DFT results

Q: What does PET-MAD-S 1.6 (machine-learned potential) give for HgZn3Cd2Mg2Te8 (Cm, #8)?
A: The Hill-averaged shear modulus G_H is 16.31 GPa, the Hill Young's modulus E_H is 43.14 GPa, the maximum zone-centre phonon frequency ω_max of the modelled cell is 267.0 cm⁻¹, the mixing energy relative to MgCdHg2Te4 and MgCdZn2Te4 in the Pmm2 structure is 1.380 meV atom⁻¹, the Poisson's ratio (Hill) is 0.323 and the speed of sound (longitudinal, polycrystalline) is 3.380 km/s.

Task: estimate the MACE-MPA-0 (machine-learned potential) result for the Co-Ag-Pd compound Co4AgPd3 (R-3m, #166).
Answer: Hill-averaged shear modulus G_H 70.77 GPa, Hill Young's modulus E_H 185.6 GPa, elastic stiffness c11 280.7 GPa, elastic stiffness c12 126.2 GPa, elastic stiffness c13 90.20 GPa and elastic stiffness c33 297.2 GPa